Computed values

At the r2SCAN level, a Ge-vacancy complex in diamond cubic Si (space group Fd-3m, cubic) (in the q = +2 charge state) (remark: such values missed their lab check; one k-point can split like atoms by about 0.3 eV; the frozen core may make Si's shifts 10 to 20% too large) shows a silicon 2p initial-state chemical shift in binding energy, referenced to the perfect lattice and averaged over the 3 atoms in the lower-valued of 2 distinct sets lying 3.0 Å from the centre of the defect of 0.59 eV, a Si 2p BE(defective) − BE(pristine), initial state only, 2-atom mean for the higher-valued of 2 kinds of site at 3.0 Å from the defect centre of 1.02 eV, a Si 2p EB(defective) − EB(pristine) in the initial-state picture for an atom 3.1 Å from the defect centre of 1.29 eV, a silicon 2p initial-state chemical shift in binding energy, referenced to the perfect lattice and averaged over the 4 atoms in the lower-valued of 2 distinct sets lying 4.0 Å from the centre of the defect of 0.54 eV, a Si 2p BE(defective) − BE(pristine), initial state only, 2-atom mean for the higher-valued of 2 kinds of site at 4.0 Å from the defect centre of 0.60 eV and an initial-state chemical shift of the Si 2p binding energy with respect to the defect-free host, averaged over 3 atoms located 4.8 Å from the center of the defect of 0.57 eV. At the r2SCAN level, antisite Si on the C sublattice next to H in an interstitial position in 4H-CSi (4H polytype, -1 charge state, C site with 4 Si neighbors at 1.89 Å) (remark: such values missed their lab check; the frozen core may make Si's shifts 10 to 20% too large) shows a Si 2p EB(defective) − EB(pristine) in the initial-state picture for an atom 4.3 Å from the defect centre of -0.29 eV. According to r2SCAN, an oxygen divacancy in alpha-quartz O2Si (in the q = 0 charge state) (remark: such values missed their lab check; the frozen core may make Si's shifts 10 to 20% too large) has a Si 2p EB(defective) − EB(pristine) in the initial-state picture for an atom 4.8 Å from the defect centre of 0.10 eV. According to r2SCAN, O substituting for N next to O in an interstitial position in beta-N4Si3 (charge state -1, at the N site with 3 Si neighbors at 1.73 Å) (remark: such values missed their lab check; the frozen core may make Si's shifts 10 to 20% too large) has a Si 2p EB(defective) − EB(pristine) in the initial-state picture for an atom 0.7 Å from the defect centre of -0.92 eV, a Si 2p EB(defective) − EB(pristine) in the initial-state picture for an atom 2.9 Å from the defect centre of -0.54 eV, an initial-state chemical shift of the Si 2p binding energy with respect to the defect-free host, averaged over 2 atoms located 3.5 Å from the center of the defect of -0.15 eV and a Si 2p EB(defective) − EB(pristine) in the initial-state picture for an atom 3.8 Å from the defect centre of -0.25 eV. According to r2SCAN, Sn substituting for Ge next to H in an interstitial position in zinc-blende Si0.5Ge0.5 (ordered alloy, charge state -1) (remark: such values missed their lab check; one k-point can split like atoms by about 0.3 eV; the frozen core may make Si's shifts 10 to 20% too large) has a Si 2p EB(defective) − EB(pristine) in the initial-state picture for an atom 0.6 Å from the defect centre of -0.59 eV, an initial-state chemical shift of the Si 2p binding energy with respect to the defect-free host, averaged over 3 atoms located 3.9 Å from the center of the defect of -0.31 eV and an initial-state chemical shift of the Si 2p binding energy with respect to the defect-free host, averaged over 3 atoms located 4.0 Å from the center of the defect of -0.46 eV. According to r2SCAN, a Si vacancy in orthorhombic N2OSi2 (space group Cmc2_1, orthorhombic) (in the q = 0 charge state) (remark: such values missed their lab check; the frozen core may make Si's shifts 10 to 20% too large) has a Si 2p EB(defective) − EB(pristine) in the initial-state picture for an atom 3.8 Å from the defect centre of -1.53 eV.